Q: What does r²SCAN give for CeMg2Si2-type Pd2BaAs2?
A: The plasma energy is 4.19 eV, the rms band velocity at the Fermi level is 7.73 ×10⁵ m/s, the λ × ρ0 is 22.8 ×10⁻¹⁶ Ω m², the lowest free-carrier plasma energy is 3.04 eV, the plasma frequency along the direction where it is highest is 4.66 eV and the ρλ product along the best axis is 18.8 ×10⁻¹⁶ Ω m².

Q: What does r²SCAN give for CaAg2AlS4 in I-42m?
A: The plasma energy is 2.47 eV, the rms band velocity at the Fermi level is 3.37 ×10⁵ m/s, the λ × ρ0 is 31.8 ×10⁻¹⁶ Ω m², the lowest free-carrier plasma energy is 1.33 eV, the plasma frequency along the direction where it is highest is 2.88 eV and the ρλ product along the best axis is 24.6 ×10⁻¹⁶ Ω m².

Task: estimate the r²SCAN result for Sn4PtY2 in Amm2, #38.
Answer: plasma energy 3.70 eV, rms band velocity at the Fermi level 6.75 ×10⁵ m/s, λ × ρ0 26.0 ×10⁻¹⁶ Ω m², lowest free-carrier plasma energy 2.47 eV, plasma frequency along the direction where it is highest 4.20 eV and ρλ product along the best axis 20.4 ×10⁻¹⁶ Ω m²

Task: estimate the r²SCAN result for Zr3NiRh2Zn3 in P-62m.
Answer: plasma energy 3.49 eV, rms band velocity at the Fermi level 3.40 ×10⁵ m/s, λ × ρ0 14.8 ×10⁻¹⁶ Ω m², lowest free-carrier plasma energy 2.80 eV, plasma frequency along the direction where it is highest 4.57 eV and ρλ product along the best axis 9.43 ×10⁻¹⁶ Ω m²

Q: What does r²SCAN give for BiHf5 in Cmmm, #65?
A: The plasma energy is 2.82 eV, the rms band velocity at the Fermi level is 2.40 ×10⁵ m/s, the λ × ρ0 is 16.5 ×10⁻¹⁶ Ω m², the lowest free-carrier plasma energy is 2.50 eV, the plasma frequency along the direction where it is highest is 3.21 eV and the ρλ product along the best axis is 12.5 ×10⁻¹⁶ Ω m².

Task: estimate the r²SCAN result for RuNbSi in Ima2, #46.
Answer: plasma energy 2.03 eV, rms band velocity at the Fermi level 1.94 ×10⁵ m/s, λ × ρ0 25.3 ×10⁻¹⁶ Ω m², lowest free-carrier plasma energy 1.29 eV, plasma frequency along the direction where it is highest 2.87 eV and ρλ product along the best axis 12.7 ×10⁻¹⁶ Ω m²

Task: estimate the r²SCAN result for Co2VMg in P4/mmm, #123.
Answer: plasma energy 3.17 eV, rms band velocity at the Fermi level 3.57 ×10⁵ m/s, λ × ρ0 18.5 ×10⁻¹⁶ Ω m², lowest free-carrier plasma energy 1.50 eV, plasma frequency along the direction where it is highest 3.74 eV and ρλ product along the best axis 13.5 ×10⁻¹⁶ Ω m²

Q: What does r²SCAN give for MoFe5 in F-43m?
A: The plasma energy is 3.27 eV, the rms band velocity at the Fermi level is 2.20 ×10⁵ m/s, the λ × ρ0 is 11.4 ×10⁻¹⁶ Ω m² and the transport spin polarization Pt is 17 %.

Task: estimate the r²SCAN result for RuGd3 in Pnma, #62.
Answer: plasma energy 2.21 eV, rms band velocity at the Fermi level 2.53 ×10⁵ m/s, λ × ρ0 27.1 ×10⁻¹⁶ Ω m², lowest free-carrier plasma energy 2.00 eV, plasma frequency along the direction where it is highest 2.53 eV and ρλ product along the best axis 21.9 ×10⁻¹⁶ Ω m²

Task: estimate the r²SCAN result for Al2ZnFe5 in I4/mmm, #139.
Answer: plasma energy 4.78 eV, rms band velocity at the Fermi level 3.55 ×10⁵ m/s, λ × ρ0 10.2 ×10⁻¹⁶ Ω m², lowest free-carrier plasma energy 4.75 eV, plasma frequency along the direction where it is highest 4.79 eV and ρλ product along the best axis 9.08 ×10⁻¹⁶ Ω m²

Q: What does r²SCAN give for Pd2Ni2TiZrHfAs4 in Pm, #6?
A: The plasma energy is 0.85 eV, the rms band velocity at the Fermi level is 2.04 ×10⁵ m/s, the λ × ρ0 is 151 ×10⁻¹⁶ Ω m², the lowest free-carrier plasma energy is 0.60 eV, the plasma frequency along the direction where it is highest is 1.04 eV and the ρλ product along the best axis is 96.5 ×10⁻¹⁶ Ω m².

Task: estimate the r²SCAN result for Y4SiAs2S in P2/m, #10.
Answer: plasma energy 2.05 eV, rms band velocity at the Fermi level 5.79 ×10⁵ m/s, λ × ρ0 71.0 ×10⁻¹⁶ Ω m², lowest free-carrier plasma energy 1.81 eV, plasma frequency along the direction where it is highest 2.18 eV and ρλ product along the best axis 61.4 ×10⁻¹⁶ Ω m²

Q: What does r²SCAN give for Pd4Pt2B in Fddd?
A: The plasma energy is 5.05 eV, the rms band velocity at the Fermi level is 4.06 ×10⁵ m/s, the λ × ρ0 is 9.67 ×10⁻¹⁶ Ω m², the lowest free-carrier plasma energy is 4.97 eV, the plasma frequency along the direction where it is highest is 5.14 eV and the ρλ product along the best axis is 9.13 ×10⁻¹⁶ Ω m².

Task: estimate the r²SCAN result for Mn2CoNa2S6 in C2/m, #12.
Answer: plasma energy 1.16 eV, rms band velocity at the Fermi level 1.86 ×10⁵ m/s, λ × ρ0 73.0 ×10⁻¹⁶ Ω m², lowest free-carrier plasma energy 0.79 eV, plasma frequency along the direction where it is highest 1.59 eV and ρλ product along the best axis 43.8 ×10⁻¹⁶ Ω m²

Q: What does r²SCAN give for Ca6GeSi2 in Immm, #71?
A: The plasma energy is 2.27 eV, the rms band velocity at the Fermi level is 6.22 ×10⁵ m/s, the λ × ρ0 is 68.0 ×10⁻¹⁶ Ω m², the lowest free-carrier plasma energy is 1.08 eV, the plasma frequency along the direction where it is highest is 3.62 eV and the ρλ product along the best axis is 32.1 ×10⁻¹⁶ Ω m².

Q: What does r²SCAN give for Ga2Ca2Sr in P4/mbm, #127?
A: The plasma energy is 3.18 eV, the rms band velocity at the Fermi level is 4.37 ×10⁵ m/s, the λ × ρ0 is 23.9 ×10⁻¹⁶ Ω m², the lowest free-carrier plasma energy is 2.36 eV, the plasma frequency along the direction where it is highest is 4.37 eV and the ρλ product along the best axis is 13.0 ×10⁻¹⁶ Ω m².